| compound | system | functional | remark | result |
|---|---|---|---|---|
| gaseous RhHCl | name: chlorohydridorhodium | B2GP-PLYP-D3(BJ)//ωB97X-D3(BJ) | not checked against measurements | vertical ionization energy 9.39 eV; adiabatic ionization energy (the cation is rearranged) 7.96 eV; adiabatic electron affinity 2.19 eV |
| gaseous H2 | name: hydrogen | B2GP-PLYP-D3(BJ)//ωB97X-D3(BJ) | - | vertical ionization energy 16.29 eV; adiabatic ionization energy 15.23 eV |
| gaseous ZnCl(dmp) | name: chloro(3-dimethylaminopropyl)zinc | PBE0-D3(BJ)//ωB97X-D3(BJ) | not checked against measurements | vertical ionization energy 8.47 eV; adiabatic ionization energy 7.81 eV |
| gaseous Ti(SH)2 | name: bis(sulfanyl)titanium | r²SCAN-D4//ωB97X-D3(BJ) | not checked against measurements | vertical ionization energy 7.58 eV; adiabatic ionization energy 7.37 eV; vertical electron affinity 1.03 eV |
| gaseous GeCl3(OiPr) | name: trichloro(isopropoxy)germane | B2GP-PLYP-D3(BJ)//ωB97X-D3(BJ) | not checked against measurements | vertical ionization energy 10.79 eV; vertical electron affinity 0.13 eV; adiabatic electron affinity 1.55 eV; anion vertical detachment energy 3.26 eV |
| gaseous GeMeCl3 | name: trichloro(methyl)germane | CCSD(T)//ωB97X-D3(BJ) | not checked against measurements | vertical ionization energy 11.57 eV; adiabatic ionization energy 10.81 eV; adiabatic electron affinity 1.12 eV; anion vertical detachment energy 3.02 eV |
| gaseous GeMe3(NSi2H6) | name: (disilylamino)trimethylgermane | r²SCAN-D4//ωB97X-D3(BJ) | not checked against measurements | vertical ionization energy 8.50 eV; adiabatic ionization energy 8.16 eV |
| gaseous HfCpH | name: (cyclopentadienyl)hydridohafnium | r²SCAN-D4//ωB97X-D3(BJ) | not checked against measurements; a ground state's spin is unsure; a structure keeps a stray imaginary mode | vertical ionization energy 6.69 eV; adiabatic ionization energy 6.13 eV; vertical electron affinity 0.41 eV; adiabatic electron affinity 0.44 eV |
| gaseous TiCl3 | name: titanium trichloride | PBE0-D3(BJ)//ωB97X-D3(BJ) | - | vertical ionization energy 9.24 eV |
| gaseous TeHMe | name: hydrido(methyl)tellurium | r²SCAN-D4//ωB97X-D3(BJ) | not checked against measurements | vertical ionization energy 8.29 eV; adiabatic ionization energy 8.27 eV |
| gaseous RuF5 | name: ruthenium pentafluoride | B2GP-PLYP-D3(BJ)//ωB97X-D3(BJ) | not checked against measurements | vertical ionization energy 12.34 eV; adiabatic ionization energy 11.98 eV; vertical electron affinity 3.94 eV |
| gaseous TaF5 | name: tantalum pentafluoride | CCSD(T)//ωB97X-D3(BJ) | not checked against measurements | vertical ionization energy 15.39 eV; adiabatic ionization energy 13.42 eV; vertical electron affinity 0.30 eV; adiabatic electron affinity 1.16 eV; anion vertical detachment energy 2.50 eV |
| gaseous AlEt | name: ethylaluminium | ωB97M-V//ωB97X-D3(BJ) | - | vertical ionization energy 7.53 eV; adiabatic ionization energy 7.42 eV |
| gaseous Sr(OH) | name: hydroxostrontium | r²SCAN-D4//ωB97X-D3(BJ) | not checked against measurements | vertical ionization energy 5.09 eV; adiabatic ionization energy 5.01 eV; vertical electron affinity 0.64 eV; adiabatic electron affinity 0.65 eV; anion vertical detachment energy 0.68 eV |
| gaseous TeO2(OH) | name: hydroxodioxotellurium | CCSD(T)//ωB97X-D3(BJ) | not checked against measurements | vertical ionization energy 10.77 eV; adiabatic ionization energy (the cation is rearranged) 9.29 eV; vertical electron affinity 3.76 eV; adiabatic electron affinity 4.13 eV; anion vertical detachment energy 4.28 eV |
| gaseous BCl2(dmp) | name: dichloro(3-dimethylaminopropyl)borane | r²SCAN-D4//ωB97X-D3(BJ) | not checked against measurements | vertical ionization energy 9.13 eV; adiabatic ionization energy 8.48 eV |
| gaseous BeCl | name: beryllium monochloride | r²SCAN-D4//ωB97X-D3(BJ) | not checked against measurements | vertical ionization energy 8.85 eV; adiabatic ionization energy 8.77 eV; vertical electron affinity 0.85 eV; adiabatic electron affinity 0.95 eV; anion vertical detachment energy 1.07 eV |
| gaseous MnOF | name: fluorooxomanganese | CCSD(T)//ωB97X-D3(BJ) | not checked against measurements | vertical ionization energy 10.73 eV; adiabatic ionization energy 10.34 eV; vertical electron affinity 2.33 eV; adiabatic electron affinity 2.42 eV; anion vertical detachment energy 2.58 eV |
| gaseous TeCl2 | name: tellurium dichloride | PBE0-D3(BJ)//ωB97X-D3(BJ) | not checked against measurements | vertical ionization energy 8.78 eV; adiabatic ionization energy 8.72 eV; vertical electron affinity 0.95 eV; anion vertical detachment energy 3.62 eV |
| gaseous Co(EtCp) | name: (ethylcyclopentadienyl)cobalt | CCSD(T)//ωB97X-D3(BJ) | - | vertical ionization energy 6.61 eV; adiabatic ionization energy 6.59 eV |
| gaseous B(OiPr)3 | name: triisopropoxyborane | ωB97M-V//ωB97X-D3(BJ) | not checked against measurements | vertical ionization energy 9.95 eV; adiabatic ionization energy (the cation is rearranged) 8.80 eV |
| gaseous Mo(NtBu)Cl2 | name: (tert-butylimido)dichloromolybdenum | PBE0-D3(BJ)//ωB97X-D3(BJ) | not checked against measurements | vertical ionization energy 8.15 eV; adiabatic ionization energy 7.83 eV; vertical electron affinity 1.28 eV |
| gaseous Mo(acac) | name: (acetylacetonato)molybdenum | PBE0-D3(BJ)//ωB97X-D3(BJ) | not checked against measurements; a ground state's spin is unsure | vertical ionization energy 5.75 eV; adiabatic ionization energy 5.30 eV; vertical electron affinity 0.54 eV; adiabatic electron affinity 0.90 eV; anion vertical detachment energy 1.00 eV |
| gaseous Mo(NH2) | name: amidomolybdenum | r²SCAN-D4//ωB97X-D3(BJ) | not checked against measurements; a structure keeps a stray imaginary mode | vertical ionization energy 6.83 eV; adiabatic ionization energy 6.78 eV; vertical electron affinity 0.34 eV; adiabatic electron affinity 0.40 eV |
| gaseous InCl(NH2)2 | name: diamidochloroindium | PBE0-D3(BJ)//ωB97X-D3(BJ) | not checked against measurements | vertical ionization energy 9.21 eV; adiabatic ionization energy 8.79 eV; vertical electron affinity 0.23 eV; adiabatic electron affinity 1.12 eV; anion vertical detachment energy 2.19 eV |
| gaseous Mo(OH) | name: hydroxomolybdenum | r²SCAN-D4//ωB97X-D3(BJ) | not checked against measurements | vertical ionization energy 7.85 eV; adiabatic ionization energy 7.76 eV; vertical electron affinity 0.45 eV; adiabatic electron affinity 0.49 eV; anion vertical detachment energy 0.49 eV |
| gaseous Si(iBu)Cl2 | name: dichloro(isobutyl)silicon | ωB97M-V//ωB97X-D3(BJ) | not checked against measurements | vertical ionization energy 8.01 eV; adiabatic ionization energy 6.80 eV; vertical electron affinity 1.35 eV; anion vertical detachment energy 2.98 eV |
| gaseous BCl2(Me-amd) | name: dichloro(N,N'-dimethylacetamidinato)borane | ωB97M-V//ωB97X-D3(BJ) | not checked against measurements | vertical ionization energy 8.71 eV; adiabatic ionization energy 8.33 eV; adiabatic electron affinity 0.10 eV; anion vertical detachment energy 1.52 eV |
| gaseous Al(OEt)3 | name: triethoxoaluminium | B2GP-PLYP-D3(BJ)//ωB97X-D3(BJ) | not checked against measurements | vertical ionization energy 10.00 eV; adiabatic ionization energy 9.42 eV; adiabatic electron affinity 0.08 eV; anion vertical detachment energy 1.25 eV |
| gaseous TeH(OMe) | name: hydrido(methoxo)tellurium | B2GP-PLYP-D3(BJ)//ωB97X-D3(BJ) | not checked against measurements | vertical ionization energy 8.57 eV; adiabatic ionization energy 8.24 eV; adiabatic electron affinity 0.70 eV; anion vertical detachment energy 1.56 eV |
| gaseous Mo(CO)5(OH2) | name: aquapentacarbonylmolybdenum | ωB97M-V//ωB97X-D3(BJ) | not checked against measurements; far from the other functionals | vertical ionization energy 7.60 eV; adiabatic ionization energy 7.15 eV |
| gaseous PH2(CF3) | name: (trifluoromethyl)phosphine | PBE0-D3(BJ)//ωB97X-D3(BJ) | - | vertical ionization energy 10.93 eV |